LuIr$_{7}$ in Fm$\bar{3}$m, No. 225
functional: r2SCAN meta-GGA
magnetic moment: 0.00 Bohr magnetons per atom

Cs$_{2}$SmF$_{5}$ in Pnma, No. 62
functional: r2SCAN meta-GGA
remark: 4f moments left out
magnetic moment: 0.00 Bohr magnetons per atom

MgZr$_{2}$In$_{5}$ in P4/mmm, No. 123
functional: r2SCAN meta-GGA
magnetic moment: 0.00 Bohr magnetons per atom

ThZr$_{5}$N$_{5}$ in C2/m, No. 12
functional: r2SCAN meta-GGA
magnetic moment: 0.00 Bohr magnetons per atom